DFT results

When Ru(0001) [P6_3/mmc] on a Sr2NI(10-14) [R-3m] substrate, fit 2 is calculated with r2SCAN+rVV10 (remark: this method failed a lab check: work of separation), the work per unit area to separate the interface into two free surfaces is 1.37 J/m². When PtSe2(0001) [P-3m1] on a Cu(110) [Fm-3m] substrate, fit 3 is calculated with r2SCAN+rVV10, the work per unit area to separate the interface into two free surfaces is 1.29 J/m², the minimum interfacial distance is 2.30 Å and the contact potential Vc is 0.422 eV. We ran r2SCAN+rVV10 with HSE06 band edges on the BaCu2Se2(101) [Pnma]/Sb2Te3(0001) [R-3m] heterojunction and found that its valence band offset of BaCu2Se2 with respect to Sb2Te3 is -0.0177 eV and its conduction band offset of BaCu2Se2 with respect to Sb2Te3 is 1.46 eV. When SiO2 covered by Tc3Sc is calculated with r2SCAN meta-GGA (remark: a learned potential made the glass), the Φm,eff is 3.85 eV, the vacuum work function of the separated metal slab is 3.19 eV and the unrelaxed interfacial separation energy per unit area is 2.53 J/m². When the BaS(100) [Fm-3m]/KCl(100) [Fm-3m] heterojunction is calculated with r2SCAN+rVV10 with HSE06 band edges, the valence band offset of BaS with respect to KCl is 2.41 eV and the conduction band offset of BaS with respect to KCl is -1.11 eV. We ran r2SCAN+rVV10 with HSE06 band edges on NiSi(001) [Pnma] on Sr2ZnN2(001) [I4/mmm] (remark: this method failed a lab check: a barrier's change between two metals on one substrate) and found that its φBn is 0.644 eV and its φBp is 0.977 eV. When the GaSb/In0.625Al0.375As0.6875Sb0.3125 heterojunction, coherently strained to (001)-oriented GaSb is calculated with HSE06 with spin–orbit coupling, the conduction band offset of In0.625Al0.375As0.6875Sb0.3125 with respect to GaSb is -0.327 eV, the valence band offset of GaSb with respect to In0.625Al0.375As0.6875Sb0.3125 is 0.471 eV, the theoretical energy gap of GaSb is 0.589 eV and the theoretical energy gap of In0.625Al0.375As0.6875Sb0.3125 is 0.734 eV. We ran r2SCAN+rVV10 with HSE06 band edges on the LiF(100) [Fm-3m]/Si(100) [Fd-3m] heterojunction, fit 3 and found that its valence band offset of LiF with respect to Si is -5.76 eV and its conduction band offset of LiF with respect to Si is 4.97 eV. When the ZnCdS (Zn content 18.75%)/In0.125Al0.0625Ga0.8125As heterojunction, coherently strained to (110)-oriented Ge is calculated with HSE06 with spin–orbit coupling, the valence band offset of Zn0.1875Cd0.8125S with respect to In0.125Al0.0625Ga0.8125As is -1.43 eV, the theoretical energy gap of Zn0.1875Cd0.8125S is 2.23 eV and the theoretical energy gap of In0.125Al0.0625Ga0.8125As is 1.21 eV. When the Ca2GeO4(101) [Pnma]/InSe(0001) [P-6m2] heterojunction is calculated with r2SCAN+rVV10 with HSE06 band edges, the valence band offset of Ca2GeO4 with respect to InSe is -0.309 eV and the conduction band offset of Ca2GeO4 with respect to InSe is 4.04 eV. When 1L-PtTe2/ZrSiS is calculated with r2SCAN+rVV10, the unrelaxed separation energy per unit area is 0.332 J/m², the interlayer distance is 3.19 Å, the contact work function is 4.79 eV and the change in vacuum level upon adsorption of the 2D material is -0.00310 eV. We ran r2SCAN+rVV10 on I41/amd YSi2(103) on Fm-3m Ir(100) and found that its work per unit area to separate the interface into two free surfaces is 5.54 J/m², its minimum interfacial distance is 2.34 Å and its contact potential Vc is -1.42 eV. We ran r2SCAN+rVV10 on Cu2CdGeTe4(001) [I-42m] on an InP(110) [F-43m] substrate and found that its work per unit area to separate the interface into two free surfaces is 0.562 J/m², its minimum interfacial distance is 2.20 Å and its interface dipole potential is -0.0238 eV. We ran r2SCAN+rVV10 on FeSn2(101) [I4/mcm] on a Be(10-11) [P6_3/mmc] substrate and found that its work per unit area to separate the interface into two free surfaces is 1.78 J/m², its minimum interfacial distance is 2.28 Å and its contact potential Vc is -0.873 eV. When MgTaN2 (space group P63/mmc) is calculated with r2SCAN meta-GGA, the mean atomic volume is 10.3 Å3/atom. We ran r2SCAN+rVV10 on BAs(110) [F-43m] on a GaP(110) [F-43m] substrate and found that its work per unit area to separate the interface into two free surfaces is 1.33 J/m², its minimum interfacial distance is 1.97 Å and its interface dipole potential is 0.412 eV. When BaI2(001) [Pnma] on a BaAl2O4(0001) [P6_322] substrate is calculated with r2SCAN+rVV10, the work per unit area to separate the interface into two free surfaces is 0.992 J/m², the minimum interfacial distance is 2.62 Å and the interface dipole potential is 0.498 eV. We ran r2SCAN+rVV10 on MoO2(010) [P2_1/c] on an YSi2(001) [I4_1/amd] substrate and found that its work per unit area to separate the interface into two free surfaces is 1.98 J/m², its minimum interfacial distance is 1.65 Å and its contact potential Vc is 1.65 eV. When Pa(101) [I4/mmm] on a SrCaSi(101) [Pnma] substrate, fit 3 is calculated with r2SCAN+rVV10 (remark: this method failed a lab check: work of separation), the work per unit area to separate the interface into two free surfaces is 1.62 J/m². When MgBr2(0001) [P-3m1] on a ZnO(0001)B [P6_3mc] substrate, fit 2 is calculated with r2SCAN+rVV10, the work per unit area to separate the interface into two free surfaces is 0.389 J/m², the minimum interfacial distance is 2.51 Å and the interface dipole potential is -0.410 eV. We ran r2SCAN meta-GGA on NaNi4Zn8 (space group I4/mmm) and found that its net spin moment is 0.00 Bohr magnetons per atom. When the Na2O(111) [Fm-3m]/Ge(111) [Fd-3m] heterojunction is calculated with r2SCAN+rVV10 with HSE06 band edges, the valence band offset of Na2O with respect to Ge is -2.00 eV and the conduction band offset of Na2O with respect to Ge is 0.917 eV. We ran r2SCAN+rVV10 on Pt(110) [Fm-3m] on a Sr2Nb2O7(010) [Cmc2_1] substrate and found that its minimum interfacial distance is 2.10 Å and its interface dipole potential is 1.53 eV. When the Ni3Si–Ge(001) interface is calculated with r2SCAN with HSE06 band edges, the φBn is 0.625 eV and the φBp is 0.0277 eV.